DFT results

With r2SCAN, we obtain for 3C-SiC (F-43m) with B on 1.56% of the Si sites (7.6×10²⁰ cm⁻³) (periodic array of neutral dopants, at the undoped r2SCAN lattice, site symmetry -43m) (remark: not checked against measurements) an average bond length around B of 1.770 Å, a deviation of the boron position from the ideal site of 0.00 Å and a mean nearest-neighbour distance at the substitution site in the pristine host of 1.887 Å.